DFT results

At the HSE06-D3(BJ)//r²SCAN+rVV10 level, the reaction O-H* + RuO4 → O-RuO3(OH)* at a full inhibitor layer of pivalic acid (bound by tBuCOOH + OH* → C5H9O2* + H2O; 2.8 per nm²), less one molecule per cell, on a-SiO2 (4.1 OH/nm²) (slab cell with a surface area of 1.45 nm²) (remark: not checked against measurements; its electronic state is in doubt; one patch of a glass that a learned potential made; the slab has a lower form) shows a reaction energy (from the separated reactants to the adsorbed products) of 0.70 eV.
According to r²SCAN+rVV10, the etch step *Cu + *H → CuH(g) (the Cu is an adatom, and takes H from the terrace) on Cu(111) + 1.1 H nm⁻² (terrace) (A = 0.88 nm² per surface cell) (remark: not checked against measurements; the product is barely a minimum) has a reaction energy (to the adsorbed products, before desorption) of 0.21 eV and a desorption energy of the gaseous product of 2.64 eV.
According to r²SCAN+rVV10//rev-vdW-DF2, the dissociation step *COH → *OH + *C on the (10-11) facet of Ru (remark: not checked against measurements) has a reaction energy (each species adsorbed separately) of -0.98 eV.
According to RPBE//r²SCAN+rVV10, the reaction GeH2(g) → GeH2* (addition to dangling bonds; the Ge atom bridges the two sites) at the two atoms of one dimer (bare Ge and bare Ge) on otherwise chlorine-covered silicon (001)-(2×1) surface (lateral cell area of 2.36 nm²) (remark: not checked against measurements) has a reaction energy (from the separated reactants to the product) of -1.89 eV.
At the rev-vdW-DF2 level, the reaction CHNH* → CNH* + H* on Si-terminated ZrSi2(021) (axes c < a < b) (remark: not checked against measurements) shows a reaction energy (each species adsorbed separately) of 0.26 eV.
According to rev-vdW-DF2, the step TaBr5* + H* → TaBr4* + HBr* on TaSi2(10-12) with Si termination (remark: this method puts whole depositions too far uphill) has a reaction energy (each species adsorbed separately) of 0.73 eV.
At the rev-vdW-DF2 level, PtF6* + H* → PtF5* + HF* on the Si-terminated PtSi(011) surface (b < a < c) (remark: this method puts whole depositions too far uphill) shows a reaction energy (each species adsorbed separately) of -0.28 eV.
According to r²SCAN+rVV10, the reaction Ti-O + H2O → Ti-OH + H-O of one molecule with one Ti-O bond in amorphous TiSi2O6 (at one 1.81 Å bond picked as typical, with the attacked Ti bonded to 4 O, and the leaving O to 1 Si and 1 Ti at an angle of 155° to the bond) (remark: this method missed its lab check on reaction energies; a learned potential made the glass; the search is unsure in glasses with a metal; the attacked bond doesn't fully break) has a reaction energy (from the free gas and the empty glass, negative if favourable) of 0.04 eV.
According to r²SCAN+rVV10//rev-vdW-DF2, the bond-breaking step HCO* → CH* + oxygen adatom on rhodium (111) with a preadsorbed CHC density of 4.0 nm⁻² (lateral cell area: 1.01 nm²) (remark: not checked against measurements; the surface itself rearranges; the layer rearranges into a lower form than its reference; the slab's lower magnetic state isn't used) has a reaction energy (each species adsorbed separately) of -0.25 eV.
According to optB88-vdW//rev-vdW-DF2, SiI2CH3* dissociation to CH3* and SiI2* on the silicon-terminated hexagonal MoSi2(10-11) surface (remark: not checked against measurements; the surface itself rearranges) has a reaction energy (each species adsorbed separately) of -0.33 eV.
According to r²SCAN+rVV10//rev-vdW-DF2, the splitting of an adsorbed NCCN molecule into 2 CN adspecies on Ir(211) (remark: not checked against measurements) has a reaction energy (each species adsorbed separately) of -1.68 eV.
At the rev-vdW-DF2 level, BHOH* dissociation to BOH* + H* at the (111) surface of molybdenum (remark: not checked against measurements) shows a reaction energy (each species adsorbed separately) of -0.03 eV.
According to optB88-vdW//rev-vdW-DF2, the reaction acac* → CH3C(O)CHC(CH2)O* + H* on Al-terminated θ-CuAl2(001) (acac: acetylacetonate) (remark: not checked against measurements; the surface itself rearranges) has a reaction energy (each species adsorbed separately) of -0.07 eV.
At the RPBE//rev-vdW-DF2 level, CH3C(C)CH* dissociation into CH3CC* and CH* on Ni(111) (remark: not checked against measurements) shows a reaction energy (each species adsorbed separately) of 0.04 eV.
At the r²SCAN+rVV10//rev-vdW-DF2 level, the surface reaction TiF2(ads) + H(ads) → TiF(ads) + HF(ads) on Si/Ti-terminated Ti5Si3(0001) (remark: this method puts whole depositions too far uphill; run without spin, with rev-vdW-DF2's change with spin added; the program warned about an electronic state) shows a reaction energy (each species adsorbed separately) of 3.29 eV.
At the ωB97M-V//r²SCAN+rVV10 level, the reaction SiH3Cl → SiH3* + Cl* on a-Al2O3 (7.2 OH/nm²) (slab cell with a surface area of 1.11 nm²) (remark: not checked against measurements; a product has no bond to the surface, and might desorb; one patch of a glass that a learned potential made; the slab has a lower form) shows a reaction energy (from the separated reactants to the adsorbed products, with the surface annealed) of -1.05 eV.
At the optB88-vdW//r²SCAN+rVV10 level, the reaction N-H* + WF6 → N-WF5* + HF at a full inhibitor layer of acetylacetone (enol) (bound by Hacac + NH2* → C5H7O2* + NH3; 3.4 per nm²), less one molecule per cell, on a-Si3N4 with 4.3 NH2/nm² and 4.3 NH/nm² (slab cell with a surface area of 1.16 nm²) (remark: not checked against measurements; its edge-sharing tetrahedra may be unusually reactive; one patch of a glass that a learned potential made; the slab has a lower form) shows a reaction energy (from the separated reactants to the adsorbed products) of 0.97 eV and a reaction energy (from the separated reactants to the separated products) of 1.22 eV.
At the RPBE//rev-vdW-DF2 level, the surface reaction SiHF_ads → SiH_ads + F_ads on NiSi(111), Ni/Si termination (remark: not checked against measurements) shows a reaction energy (each species adsorbed separately) of -0.83 eV.
At the RPBE//rev-vdW-DF2 level, formation of cyclo[C(CHC)CHCHCHCH]* and H* from cyclo[C(CHCH)CHCHCHCH]* on the Co(0001) facet (remark: not checked against measurements) shows a reaction energy (each species adsorbed separately) of 0.03 eV.
According to RPBE//rev-vdW-DF2, the reaction AlH(Cp)* → AlH* + (Cp)* on Al-terminated γ-TiAl(110) (remark: this method puts whole depositions too far uphill) has a reaction energy (each species adsorbed separately) of 0.27 eV.
According to rev-vdW-DF2, CH2CHC(ad) → CHCHC(ad) + H(ad) on β-Mo2N(001) (Mo/N-terminated) (remark: not checked against measurements; the program warned about an electronic state) has a reaction energy (each species adsorbed separately) of 0.76 eV.
At the rev-vdW-DF2 level, the decomposition of surface-bound Al(CH3)F2 to surface-bound AlF2 and CH3 on aluminum-terminated RuAl(100) (remark: this method puts whole depositions too far uphill) shows a reaction energy (each species adsorbed separately) of 0.83 eV.
According to HSE06-D3(BJ)//r²SCAN+rVV10, the reaction aniline → NHPh* + H* (by N-H scission) on bare amorphous HfO2 (1.19 nm² cell) (remark: not checked against measurements; one patch of a glass that a learned potential made) has a reaction energy (from the separated reactants to the adsorbed products, with the surface annealed) of -2.17 eV.
At the rev-vdW-DF2//r²SCAN+rVV10 level, the reaction [C2H5O]* + Hf(NMe2)4 → NMe2* + [C2H5O]Hf(NMe2)3 (Hf(NMe2)4 = tetrakis(dimethylamido)hafnium) at a full inhibitor layer of ethanol (bound by EtOH + OH* → C2H5O* + H2O; 5.6 per nm²) on Cu2O(100) with 5.6 bridging OH/nm² (model of native copper oxide) (slab cell with a surface area of 1.43 nm²) (remark: not checked against measurements) shows a reaction energy (from the separated reactants to the separated products) of 0.41 eV.